DFT results

Calculations on a dilute O dopant in Sc2Ti2N3 (R-3m) with r2SCAN meta-GGA yield an enthalpy of solution of O substituting for N of -6.86 eV, a ΔH_sol(O on N site) at saturation of 0.15 eV and a misfit volume of substitutional oxygen on the nitrogen sublattice of -1.8 Å^3.
Calculations on Ba2La5As3S4 (R-3m) with r2SCAN meta-GGA yield an E_form of -2.19 eV per atom.
With r2SCAN meta-GGA, we obtain for CuSiAsS (10-12) (P3m1) (remark: may be polar) a surface formation energy of 0.72 J m⁻².
With r2SCAN meta-GGA, we obtain for Na2Zn3O2Se2 (221) (C2/c) a surface formation energy of 0.44 J m⁻².
Calculations on Sc3B4Br (P-6m2) with r2SCAN meta-GGA yield an area fraction of the dominant facet family in the Wulff shape of 70 %, an equilibrium crystal shape (ECS) elongation of 1, an equilibrium morphology sphericity of 0.65 and an E_form (5 nm NP) of -0.859 eV per atom.
With r2SCAN meta-GGA, we obtain for the (110) surface of Lu2Mg2Ga2HfGeO12 (Ibca) (remark: perhaps lowered by a distortion) a surface formation energy of 1.47 J m⁻².
With r2SCAN meta-GGA, we obtain for NaLaTi2O6 (001) (Cmmm) an E_vac − E_VBM of 5.72 eV.
Calculations on BaIrSi (P213) with r2SCAN meta-GGA yield an E_form of -0.75 eV per atom.
With HSE06 hybrid DFT, we obtain for Cs3BiTe3 (P213) a calculated minimum vertical gap between the valence and conduction bands of 2.22 eV and a calculated fundamental gap including spin–orbit effects of 1.82 eV.
With r2SCAN meta-GGA, we obtain for CuGaPb2 (I4/mcm) a total magnetic moment per atom of 0.00 μB per atom.
Calculations on MoN2 (P63/mmc) with r2SCAN meta-GGA yield an E_form of -0.41 eV per atom.
Calculations on SrBeGeO4 (P63) with HSE06 hybrid DFT yield a calculated Eg of 5.90 eV.
Calculations on AlP (P-3m1) with r2SCAN+rVV10 yield an E_form of -0.50 eV per atom. As measured, AlP (F-43m) has a formation enthalpy of -166.5 kJ/mol, or -0.8628 eV/atom (single crystal, 298 K).
With r2SCAN meta-GGA, we obtain for a neutral O vacancy in BeScAlO4 (Pnma) a change in total cell magnetization due to one vacancy of 0.00 Bohr magnetons.
With HSE06, as a correction to r2SCAN+rVV10, we obtain for the (100) surface of argutite (GeO2) an E_vac − E_VBM (HSE06) of 9.57 eV and an electron affinity χ calculated with HSE06 of 5.76 eV.
Calculations on the (111) surface of Hf3Re3N (Fd-3m) with r2SCAN meta-GGA yield a surface formation energy of 2.65 J m⁻².